Calculated properties

According to transition-state theory on RPBE//r2SCAN+rVV10, the etch step (*O)2SiF2 + Cl2(g) → (*O)SiClF2 + *OCl (Cl2 breaking the Si-O back bond) on amorphous SiO$_{2}$ (4.1 F nm⁻²) (starting geometry around one Si atom: Si-F bonds of 1.56 and 1.58 Å, Si-O bonds of 1.60 and 1.61 Å, in a cell of 1.45 nm²) (remark: r2SCAN+rVV10 missed its lab check on barriers; a lower path may exist; one patch of a glass that a learned potential made; one site of one small amorphous model; the surface is metastable, as it has a lower form) has a log10 of the rate per vacant site in s⁻¹ for barrier crossing from the gas phase, 1 Torr and 25 °C of -43.1, a log10 of the rate per vacant site in s⁻¹ for barrier crossing from the gas phase, 1 Torr and 250 °C of -23.5 and a log10 of the rate per vacant site in s⁻¹ for barrier crossing from the gas phase, 1 Torr and 600 °C of -13.0.
According to transition-state theory on r2SCAN+rVV10, the reaction H2(g) + Cl* → H* + HCl(g) (exchange with a surface group; the molecule's H atom bonds to the surface group's Cl atom, and the rest of the molecule stays on the surface) at a surface In atom on otherwise unpassivated InN(10$\bar{1}$0) surface (H adsorbed on a neighbouring N atom, 1.61 nm² slab cell) (remark: not checked against measurements; the products lie above the transition state; the saddle may be that of another motion) has a log₁₀ of the rate of crossing the barrier from the gas, per free site, in s⁻¹, at p = 1 Torr and T = 400 °C of -4.2, a log₁₀ of the rate of crossing the barrier from the gas, per free site, in s⁻¹, at p = 1 Torr and T = 550 °C of -2.8 and a log₁₀ of the rate of crossing the barrier from the gas, per free site, in s⁻¹, at p = 1 Torr and T = 700 °C of -1.8.
At the transition-state theory on ωB97M-V//r2SCAN+rVV10 level, the ligand transfer F* + HBr → Br* + HF, which hands Br to a top Si atom (originally bonded to 3 N and 1 F) on β-Si$_{3}$N$_{4}$(0001) slab whose surface carries 6.0 F atoms and 6.0 NH species per nm² (surface unit cell of 1.50 nm²) (remark: r2SCAN+rVV10 missed its lab check on barriers) shows a log10 of the rate per vacant site in s⁻¹ for barrier crossing from the gas phase, 1 Torr and 150 °C of -21.8, a log10 of the rate per vacant site in s⁻¹ for barrier crossing from the gas phase, 1 Torr and 250 °C of -17.2, a log10 of the rate per vacant site in s⁻¹ for barrier crossing from the gas phase, 1 Torr and 350 °C of -14.0, a log10 of the rate constant (s⁻¹) from the adsorbed state at 150 °C of -15.2, a log10 of the rate constant (s⁻¹) from the adsorbed state at 250 °C of -10.1 and a log10 of the rate constant (s⁻¹) from the adsorbed state at 350 °C of -6.7.
At the transition-state theory on RPBE//r2SCAN+rVV10 level, the ligand transfer O* + SOF2 → O-SOF* + F*, which hands F to a top Mo atom (originally bonded to 6 O) on pristine α-MoO$_{3}$(010) (surface unit cell of 1.29 nm²) (remark: not checked against measurements; the slab may be too thin) shows a log10 of the rate per vacant site in s⁻¹ for barrier crossing from the gas phase, 1 Torr and 150 °C of -25.3, a log10 of the rate per vacant site in s⁻¹ for barrier crossing from the gas phase, 1 Torr and 250 °C of -20.3 and a log10 of the rate per vacant site in s⁻¹ for barrier crossing from the gas phase, 1 Torr and 350 °C of -16.8.
At the transition-state theory on HSE06-D3(BJ)//r2SCAN+rVV10 level, the reaction N2H4(g) + C2H5* → N2H3* + C2H6(g) (exchange with a surface group; the molecule's H atom bonds to the surface group's C atom, and the rest of the molecule stays on the surface) at a surface Ga atom on otherwise unpassivated GaN(10$\bar{1}$0) surface (H adsorbed on a neighbouring N atom, 1.32 nm² slab cell) (remark: not checked against measurements) shows a log₁₀ of the rate of crossing the barrier from the gas, per free site, in s⁻¹, at p = 1 Torr and T = 700 °C of 1.7, a log₁₀ of the rate of crossing the barrier from the gas, per free site, in s⁻¹, at p = 1 Torr and T = 900 °C of 1.7, a log₁₀ of the rate of crossing the barrier from the gas, per free site, in s⁻¹, at p = 1 Torr and T = 1100 °C of 1.8, a log10 of the rate constant in s⁻¹ from the adsorbed state at 700 °C of 3.5, a log10 of the rate constant in s⁻¹ from the adsorbed state at 900 °C of 5.2 and a log10 of the rate constant in s⁻¹ from the adsorbed state at 1100 °C of 6.5.
At the transition-state theory on RPBE//r2SCAN+rVV10 level, the etch step (*Ge)2(*GeH)Ge(OH) + HCl(g) → (*Ge)2GeCl(OH) + *GeH2 (HCl breaking the Ge-Ge dimer bond) on Ge(100)-(2×1) surface with one OH and one H per dimer (all OH on the same side of the dimer row) (Ge with initial-state bonds to O at 1.80 Å and to Ge at 2.44, 2.45 and 2.51 Å, 2.51 Å bond cleaving, in a 1.28 nm² cell) (remark: r2SCAN+rVV10 missed its lab check on barriers; a higher saddle may lie on the way; a lower path may exist) shows a base-10 logarithm of the reaction rate in s⁻¹ per unoccupied site, starting from the gaseous reactant at 1 Torr and 25 °C of -19.9, a base-10 logarithm of the reaction rate in s⁻¹ per unoccupied site, starting from the gaseous reactant at 1 Torr and 250 °C of -10.2 and a base-10 logarithm of the reaction rate in s⁻¹ per unoccupied site, starting from the gaseous reactant at 1 Torr and 600 °C of -4.9.
At the transition-state theory on HSE06-D3(BJ)//r2SCAN+rVV10 level, the ligand transfer F* + Ga(CH3)3 → CH3* + GaF(CH3)2, which hands CH3 to a top Sn atom (originally bonded to 6 F) on (001)-oriented SnF$_{4}$ surface (surface unit cell of 1.65 nm²) (remark: r2SCAN+rVV10 missed its lab check on barriers) shows a log10 of the rate per vacant site in s⁻¹ for barrier crossing from the gas phase, 1 Torr and 150 °C of -3.1, a log10 of the rate per vacant site in s⁻¹ for barrier crossing from the gas phase, 1 Torr and 250 °C of -2.7 and a log10 of the rate per vacant site in s⁻¹ for barrier crossing from the gas phase, 1 Torr and 350 °C of -2.4.
According to transition-state theory on HSE06-D3(BJ)//r2SCAN+rVV10 with a ωB97M-V cluster correction, the etch step H2O2(g) → H2O (near the surface, with no covalent bond to it) + O (on the site's own Si and its neighbour Si), with the surface's Si-Si (the named bond) parted (the first reaction of H2O2 near the Si-Si chain bond of (*Si)(*SiH)Si(OH)2; once the site has reacted with 1 H2O) on Si(110), with one H on each top Si atom (1.25 nm² cell) (remark: r2SCAN+rVV10 missed its lab check on barriers; another bond may react more easily) has a base-10 logarithm of the reaction rate in s⁻¹ per unoccupied site, starting from the gaseous reactant at 1 Torr and 25 °C of -11.1, a base-10 logarithm of the reaction rate in s⁻¹ per unoccupied site, starting from the gaseous reactant at 1 Torr and 250 °C of -5.7, a base-10 logarithm of the reaction rate in s⁻¹ per unoccupied site, starting from the gaseous reactant at 1 Torr and 600 °C of -2.6, a log10 of the rate constant in s⁻¹ for reaction from the adsorbed state at 25 °C of -7.9, a log10 of the rate constant in s⁻¹ for reaction from the adsorbed state at 250 °C of 0.9 and a log10 of the rate constant in s⁻¹ for reaction from the adsorbed state at 600 °C of 5.6.